Calculated properties

Q: What does HISS give for Zn3Al4Ga (R-3m)?
A: The bulk elastic modulus is 82 GPa.

Q: What does HSE06 give for Y₄Co₄InGa (P4/m, #83) (remark: doubtful: it relaxed to a cell whose proportions differ from the given one's by over 8%)?
A: The bulk elastic modulus is 64 GPa.

Task: estimate the PBEsol result for BaMgAuZn (R3m, #160).
Answer: bulk elastic modulus 41 GPa

Task: estimate the r²SCAN result for TaAu₂ (Cmmm, #65).
Answer: bulk elastic modulus 208 GPa

Task: estimate the PET-MAD-S 1.6+D3(BJ) (machine-learned potential) result for Li4V4Os4SnPb3 (P-43m).
Answer: bulk elastic modulus 163 GPa

Q: What does r²SCAN give for Ta₃Mo₃C₄N₂ (P2, #3)?
A: The bulk elastic modulus is 347 GPa.

Task: estimate the PBEsol result for Ni₅Zn₂As (I4/mmm, #139).
Answer: bulk elastic modulus 189 GPa

Task: estimate the MACE-MPA-0 (machine-learned potential) result for Sc₅IrNi₄ (P4/mmm, #123).
Answer: bulk elastic modulus 118 GPa

Task: estimate the MACE-MPA-0 (machine-learned potential) result for PtPd₅Ag₄ (P4/mmm, #123).
Answer: bulk elastic modulus 121 GPa

Q: What does rVV10 give for ZrSn₂S₅Se (Cm, #8)?
A: The bulk elastic modulus is 34 GPa.

Task: estimate the PBEsol result for PoGa₂Se₄ (I4/m, #87).
Answer: bulk elastic modulus 22 GPa

Q: What does PET-OMat-S (machine-learned potential) give for Sc₄CoRh₅Sn₄ (Pm, #6)?
A: The bulk elastic modulus is 126 GPa.

Task: estimate the PBEsol result for SrNi₄Ga₂ (I4/mcm, #140).
Answer: bulk elastic modulus 121 GPa

Q: What does LDA give for Te₂As₂S (R3̄m, #166)?
A: The bulk elastic modulus is 42 GPa.

Task: estimate the HSE06 result for LiBC (P6̄m2, #187).
Answer: bulk elastic modulus 161 GPa

Q: What does PET-MAD-S 1.6 (machine-learned potential) give for Pd4CuSn (C2/m)?
A: The bulk elastic modulus is 138 GPa.